Calculations on BaMg$_{2}$MnSe$_{4}$ in Cmcm, no. 63 with r2SCAN+rVV10 yield a ΔH$_{f}$ of -1.5 eV per atom.

With r²SCAN, we obtain for AgCu$_{4}$In in F$\bar{4}$3m, no. 216 a ΔH$_{f}$ of 0.0 eV per atom.

Calculations on AsGe$_{2}$La$_{5}$ in I4/mcm, no. 140 with r²SCAN yield a ΔH$_{f}$ of -0.9 eV per atom.

Calculations on GaSc$_{2}$Zn$_{3}$ in Fmmm, no. 69 with r²SCAN yield a ΔH$_{f}$ of -0.5 eV per atom.

Calculations on LaRh$_{3}$Sn$_{2}$ in Imma, no. 74 with r²SCAN yield a ΔH$_{f}$ of -0.7 eV per atom.

With r²SCAN, we obtain for SrZn in Pm$\bar{3}$m, no. 221 a ΔH$_{f}$ of -0.2 eV per atom.

Calculations on Br$_{6}$CdHg$_{2}$ in C2/m, no. 12 with r2SCAN+rVV10 yield a ΔH$_{f}$ of -0.7 eV per atom.

Calculations on Co$_{8}$IrZr$_{3}$ in R3m, no. 160 with r²SCAN yield a ΔH$_{f}$ of -0.2 eV per atom.

Calculations on HoWB4 in Pbam with r²SCAN yield a ΔH$_{f}$ of -0.7 eV per atom.

With r²SCAN, we obtain for O$_{6}$PaSr$_{2}$Tl$_{3}$ in C2/m, no. 12 a ΔH$_{f}$ of -2.4 eV per atom.

Calculations on Ca$_{2}$Ir$_{3}$NiSn$_{4}$ in P$\bar{4}$m2, no. 115 with r²SCAN yield a ΔH$_{f}$ of -0.5 eV per atom.

With r²SCAN, we obtain for Cl$_{2}$In$_{2}$O$_{5}$Ra$_{3}$ in I4/mmm, no. 139 a ΔH$_{f}$ of -2.4 eV per atom.

Calculations on CrRe2O8 in C2/m with r2SCAN+U+rVV10 yield a ΔH$_{f}$ of -1.8 eV per atom.

Calculations on Br$_{15}$La$_{10}$Tc$_{2}$ in P$\bar{1}$, no. 2 with r2SCAN+rVV10 yield a ΔH$_{f}$ of -1.8 eV per atom.

Calculations on GeIrLa$_{4}$ in P2$_{1}$/m, no. 11 with r²SCAN yield a ΔH$_{f}$ of -0.7 eV per atom.

Calculations on Co$_{4}$LaSn$_{6}$ in I$\bar{4}$2m, no. 121 with r²SCAN yield a ΔH$_{f}$ of -0.1 eV per atom.

Calculations on BeCl$_{3}$Na in P$\bar{1}$, no. 2 with r2SCAN+rVV10 yield a ΔH$_{f}$ of -1.9 eV per atom.

With r²SCAN, we obtain for Al$_{3}$FeTi$_{2}$ in P6$_{3}$/mmc, no. 194 a ΔH$_{f}$ of -0.4 eV per atom.

Calculations on Al$_{2}$NbRu$_{3}$ in P4/mmm, no. 123 with r²SCAN yield a ΔH$_{f}$ of -0.7 eV per atom.

Calculations on BaS$_{3}$SrZn in Pnma, no. 62 with r2SCAN+rVV10 yield a ΔH$_{f}$ of -2.0 eV per atom.

Calculations on B$_{20}$Mo$_{11}$Nb$_{4}$ in Immm, no. 71 with r²SCAN yield a ΔH$_{f}$ of -0.6 eV per atom.

Calculations on La2Cu4GaAl3 in P-4m2 with r²SCAN yield a ΔH$_{f}$ of -0.4 eV per atom.

With r²SCAN, we obtain for LiBiSe2 in R-3m a ΔH$_{f}$ of -0.8 eV per atom.

With r2SCAN+U, we obtain for FeH$_{2}$Li$_{2}$O$_{10}$P$_{2}$V in P$\bar{1}$, no. 2 a ΔH$_{f}$ of -2.3 eV per atom.